Computed values

Within HSE06 on r²SCAN geometries, a Ga atom (bonded to 4 O; to 5 O without the defect; 2.52 Å from the defect) at an O vacancy (charge +2; the missing O was bonded to 1 In and 2 Ga; nearest metals Ga at 2.4 Å, In at 2.5 Å, Ga at 2.5 Å, In at 3.1 Å and Ga at 3.6 Å) in indium gallium oxide (amorphous, 1 In per 2 Ga) (remark: such values missed their lab check; a learned potential made the glass; includes a lasting rearrangement of the glass; the sign means little, as η is near 1) is found to have a ⁷¹Ga quadrupolar coupling constant C_Q of 14.2 MHz.